Computed values

1. hexagonal Be in P6₃/mmc, under (0001)[1-100] shear, all other stress components relaxed: r2SCAN interatomic distance of the Be-Be neighbours stretched most by the load at 0% strain in shear 2.212 Å, interatomic distance of the Be-Be neighbours stretched most by the load at 1.4% strain in shear 2.228 Å, interatomic distance of the Be-Be neighbours stretched most by the load at 3.5% strain in shear 2.254 Å, interatomic distance of the Be-Be neighbours stretched most by the load at 7% strain in shear 2.304 Å, interatomic distance of the Be-Be neighbours stretched most by the load at 10.5% strain in shear 2.367 Å, interatomic distance of the Be-Be neighbours stretched most by the load at 12.2% strain in shear 2.412 Å